At the PET-MAD-S 1.6 (machine-learned potential) level, Sc2InS (space group R-3m) shows an energy of formation of -1.32 eV per atom.
According to vdW-DF-cx, Ti4Ru5Al (space group P4/mmm) (remark: doubtful: it includes the strain energy of another functional's geometry) has an energy of formation of -0.79 eV per atom.
According to r2SCAN+rVV10, NbS6SnTi (space group P3m1) has an energy of formation of -1.11 eV per atom.
According to DFT (r2SCAN), CdPPbSb (space group I212121) has an energy of formation of 0.04 eV per atom.
According to DFT (r2SCAN), Fe5PtPdNi (space group Immm) (remark: doubtful: it includes the strain energy of another functional's geometry) has an energy of formation of -0.10 eV per atom.
According to DFT (r2SCAN), Cs3Ag2I (space group P4/mmm) has an energy of formation of -0.56 eV per atom.
According to hybrid DFT (HSE06), NbMnIn (space group P63/mmc) (remark: doubtful: it includes the strain energy of another functional's geometry) has an energy of formation of 0.03 eV per atom.
At the MS0 level, Pt3Ni3GeSi2 (space group I-4m2) (remark: doubtful: it includes the strain energy of another functional's geometry) shows an energy of formation of -0.46 eV per atom.
According to r2SCAN+D3(BJ), Mo2NbSe8V (space group Pmm2) has an energy of formation of -0.80 eV per atom.
According to MS1, BiSb3Zr2 (space group Fmm2) (remark: doubtful: it includes the strain energy of another functional's geometry) has an energy of formation of -0.53 eV per atom.
According to DFT (PBEsol), Ag2TiSSe2 (space group Cmc21) has an energy of formation of -0.55 eV per atom.
According to mBEEF, Se4Te2VW2 (space group P3m1) (remark: doubtful: it includes the strain energy of another functional's geometry) has an energy of formation of -0.40 eV per atom.
According to DFT (LDA), ILi4N (space group P4/nmm) has an energy of formation of -0.66 eV per atom.
According to MACE-MPA-0 (machine-learned potential), MgPdPt4Sb (space group P4/mmm) has an energy of formation of -0.51 eV per atom.
According to r2SCAN+rVV10, Cu2O4Ti (space group Fd-3m) (remark: doubtful: it includes the strain energy of another functional's geometry) has an energy of formation of -1.77 eV per atom.
At the TPSS level, HgMoO4 (space group C2/c) (remark: doubtful: it includes the strain energy of another functional's geometry) shows an energy of formation of -1.39 eV per atom.